{"formula": "wurtzite GaN", "sg": "P63mc", "case": "Zr on Ga's site, charge +1, no free-carrier scattering, 1e20 defects/cm³", "xc": "PBEsol (partly with r2SCAN force constants) + T-matrix and Boltzmann transport", "remark": "the same calculation in r2SCAN missed its lab check on dopants that give free carriers; the defect's scattering is probably a little low; from a small supercell, whose images affect the defect strongly", "κ_lat perpendicular to c at room temperature [W/m·K]": 150, "lattice thermal conductivity along the c axis at room temperature [W/m·K]": 135}
{"formula": "monoclinic hafnia", "case": "H interstitial (H_{i}), defect charge -1, excluding free-carrier scattering, n_def = 1×10²⁰ cm⁻³, cell with a < b < c", "xc": "HSE06 (partly with r2SCAN force constants) + T-matrix and Boltzmann transport", "remark": "the same calculation in r2SCAN missed its lab check on dopants that give free carriers; the defect's scattering is probably a little low; the host's anharmonic force constants fit less well than usual", "a-axis phonon thermal conductivity at room temperature [W/m·K]": 11.6, "b-axis lattice thermal conductivity κ_lat at room temperature [W/m·K]": 12.4, "κ_ph (⊥ ab, T = 300 K) [W/m·K]": 9.95}
{"formula": "zinc oxide", "case": "F interstitial (F_{i}), q = -1, without phonon-carrier scattering, orientational average", "xc": "r2SCAN + T-matrix and Boltzmann transport", "remark": "this method missed its lab check on dopants that give free carriers; the defect's scattering is probably a little low", "lattice thermal conductivity (LTC) with 1 × 10^17 defects/cm^3 at room temperature [W/m·K]": 48.1, "lattice component of the thermal conductivity at room temperature with 1 × 10¹⁸ defects per cm³ [W/m·K]": 47.9, "lattice heat conductivity for 1 × 10¹⁹ defects per cubic centimeter at room temperature [W/m·K]": 46.5, "lattice thermal conductivity (LTC) with 1 × 10^20 defects/cm^3 at room temperature [W/m·K]": 36.8, "phononic thermal conductivity at room temperature with 1 × 10²¹ defects per cubic centimetre [W/m·K]": 16.6}
{"formula": "zinc blende silicon carbide", "case": "Ni interstitial (Ni_{i}), uncharged", "xc": "r2SCAN + T-matrix and Boltzmann transport", "remark": "this method missed its lab check; may not be converged in the phonon mesh", "lattice thermal conductivity (LTC) with 1 × 10^17 defects/cm^3 at room temperature [W/m·K]": 502, "lattice component of the thermal conductivity at room temperature with 1 × 10¹⁸ defects per cm³ [W/m·K]": 482, "lattice heat conductivity for 1 × 10¹⁹ defects per cubic centimeter at room temperature [W/m·K]": 401, "lattice thermal conductivity (LTC) with 1 × 10^20 defects/cm^3 at room temperature [W/m·K]": 238, "phononic thermal conductivity at room temperature with 1 × 10²¹ defects per cubic centimetre [W/m·K]": 91.8}
{"formula": "BN", "sg": "F-43m", "case": "P on N's site, neutral, 1e20 defects/cm³", "xc": "r2SCAN + T-matrix and Boltzmann transport", "remark": "this method missed its lab check", "LTC at room temperature with the defect modelled solely by its mass difference ΔM [W/m·K]": 541, "κ_L (300 K, defect IFC perturbation only) [W/m·K]": 666}
{"formula": "gallium arsenide", "case": "substitutional I on the As site (I_{As}), q = +2, defect density 1×10²⁰ cm⁻³, without phonon-carrier scattering", "xc": "PBEsol (partly with r2SCAN force constants) + T-matrix and Boltzmann transport", "remark": "the same calculation in r2SCAN missed its lab check on dopants that give free carriers; the defect's scattering is probably a little low", "k_L (T = 300 K, boundary scattering length 20 nm) [W/m·K]": 4.75, "k_L (T = 300 K, boundary scattering length 100 nm) [W/m·K]": 8.42, "k_L (T = 300 K, boundary scattering length 1000 nm) [W/m·K]": 13.7}
{"formula": "zinc-blende AlP", "sg": "F-43m", "case": "Si on Al's site, charge +1, no free-carrier scattering, 1e20 defects/cm³", "xc": "HSE06 (partly with r2SCAN force constants) + T-matrix and Boltzmann transport", "remark": "the same calculation in r2SCAN missed its lab check on dopants that give free carriers; the defect's scattering is probably a little low", "κ_L (300 K, defect IFC perturbation only) [W/m·K]": 88.0}
{"formula": "cubic diamond (carbon)", "case": "Cl interstitial (Cl_{i}), q = +1, defect density 1×10²⁰ cm⁻³, without phonon-carrier scattering", "xc": "PBEsol (partly with r2SCAN force constants) + T-matrix and Boltzmann transport", "remark": "the same calculation in r2SCAN missed its lab check on dopants that give free carriers; from a small supercell, whose images affect the defect strongly", "κ_lat at room temperature with defect-induced IFC changes alone (defect mass set to zero) [W/m·K]": 565}
{"formula": "diamond cubic Si", "sg": "Fd-3m", "case": "Ga on Si's site, charge -1, no free-carrier scattering", "xc": "r2SCAN + T-matrix and Boltzmann transport", "remark": "this method missed its lab check on dopants that give free carriers", "lattice thermal conductivity (LTC) with 1 × 10^17 defects/cm^3 at room temperature [W/m·K]": 165, "lattice component of the thermal conductivity at room temperature with 1 × 10¹⁸ defects per cm³ [W/m·K]": 162, "lattice heat conductivity for 1 × 10¹⁹ defects per cubic centimeter at room temperature [W/m·K]": 145, "lattice thermal conductivity (LTC) with 1 × 10^20 defects/cm^3 at room temperature [W/m·K]": 96.8, "phononic thermal conductivity at room temperature with 1 × 10²¹ defects per cubic centimetre [W/m·K]": 42.1}
{"formula": "β-Si3N4", "sg": "P63/m", "case": "Sb on Si's site, charge +1, no free-carrier scattering, 1e20 defects/cm³, averaged over directions", "xc": "r2SCAN + T-matrix and Boltzmann transport", "remark": "this method missed its lab check on dopants that give free carriers; the defect's scattering is probably a little low; may not be converged in the phonon mesh; this method makes the pure crystal's conductivity far too high", "κ_L (300 K, defect IFC perturbation only) [W/m·K]": 133}
{"formula": "wurtzite InN", "sg": "P63mc", "case": "Sn on In's site, charge +1, no free-carrier scattering, 1e20 defects/cm³, averaged over directions", "xc": "PBEsol (partly with r2SCAN force constants) + T-matrix and Boltzmann transport", "remark": "the same calculation in r2SCAN missed its lab check on dopants that give free carriers; the defect's scattering is probably a little low; the host's gap nearly or wholly closes in this functional", "k_L (T = 300 K, boundary scattering length 20 nm) [W/m·K]": 11.4, "k_L (T = 300 K, boundary scattering length 100 nm) [W/m·K]": 30.1, "k_L (T = 300 K, boundary scattering length 1000 nm) [W/m·K]": 63.8}
{"formula": "indium phosphide", "case": "substitutional Nb on the In site (Nb_{In}), charge state 0, 2 unpaired spins, defect concentration 1e20 cm⁻³", "xc": "r2SCAN + T-matrix and Boltzmann transport", "remark": "this method missed its lab check; leaves out scattering by the defect's spin or reorientation", "k_L (T = 300 K, boundary scattering length 20 nm) [W/m·K]": 4.29, "k_L (T = 300 K, boundary scattering length 100 nm) [W/m·K]": 10.5, "k_L (T = 300 K, boundary scattering length 1000 nm) [W/m·K]": 23.6}